First-principles data

According to r²SCAN, Ag2CuIn3Sn2 [Pm] has a calculated energy band gap of 0.00 eV.
At the PET-OMat-S (machine-learned potential) level, Be2Cd3S4Te [I-4m2] (remark: without LO-TO splitting) shows a highest-frequency Γ mode without LO–TO splitting of 517 cm-1.